First-principles data

Calculations on a free-standing (01-12) film of 8 cation layers cut from α (corundum, R-3c) Al2O3 (indexed on a 4.8 × 4.8 × 13.0 Å cell, 2×2 cell, bare, doped with 1 La for Al per 97 Å² cell, dopants in the second cation layer) with PBEsol on r2SCAN+rVV10 geometries (remark: not checked against measurements) yield a solution energy (taking up hexagonal La2O3 and giving off corundum) of 2.880 eV per La and a doping-induced change in the vacuum level difference (dopant-side surface minus opposite surface) of 0.15 eV. Calculations on an isolated slab with 6 metal-atom layers built from bulk ferroelectric Pca21 Hf0.5Zr0.5O2 in the (111) orientation (polar axis c, Hf and Zr in alternate planes, with 1 × (OH⁻ added on the positive face and H⁺ added on the negative face), doped with 1 La for Hf and 1 interstitial H per 45 Å² cell, dopants in the middle layers) with LDA on r2SCAN+rVV10 geometries (remark: not checked against measurements) yield an E_sol (from H2O and hexagonal La2O3, releasing m-HfO2) of 0.060 eV per La. With PBEsol on r2SCAN+rVV10 geometries, we obtain for a free-standing (111) film of 6 cation layers cut from monoclinic (P21/c) HfO2 (bare, doped with 2 La for Hf and 1 O vacancy per 49 Å² cell, dopants in the second cation layer) (remark: not checked against measurements) a La solution energy with hexagonal La2O3 as reactant and monoclinic HfO2 as product of 0.171 eV per La and a doping-induced change in the vacuum level difference (dopant-side surface minus opposite surface) of -0.81 eV. With one-shot HSE06 on r2SCAN+rVV10 orbitals and geometries, we obtain for an unsupported w-AlN(0001) film (P6_3mc, 7 cation layers) (2×2 cell (33 Å²), OH⁻ on the +P face and H⁺ on the −P face, 3 each, 1 La-for-Al substitution(s) in the outermost cation layer at the −P surface) (remark: not checked against measurements; includes a lasting rearrangement of the host) a solution energy (taking up rock-salt LaN and giving off wurtzite AlN) of 1.559 eV per La. Calculations on a slab model of the tetragonal ZrO2 (101) surface (P42/nmc, free-standing, 6 cation layers) (clean slab co-doped (1 La_Zr, 1 F_O) per 45 Å² cell, dopants in the outermost cation layer, indexed on a 3.6 × 3.6 × 5.2 Å cell) with LDA on r2SCAN+rVV10 geometries (remark: not checked against measurements) yield a La dopant solution energy vs. hexagonal La2O3 and HF taken in and monoclinic ZrO2 and H2O expelled of -2.910 eV per La and a doping-induced change in the vacuum level difference (dopant-side surface minus opposite surface) of -0.41 eV. Calculations on an unsupported 6-cation-layer slab model of the (111) surface of cubic fluorite CeO2 (Fm-3m) (1×2, bare, 2 La for Ce and 1 O vacancy per cell (102 Å²), dopants in the cation layer just beneath the outermost one) with PBEsol on r2SCAN+rVV10 geometries (remark: not checked against measurements) yield a solution energy (taking up hexagonal La2O3 and giving off fluorite CeO2) of 0.000 eV per La and a doping-induced change in the vacuum level difference (dopant-side surface minus opposite surface) of -0.39 eV.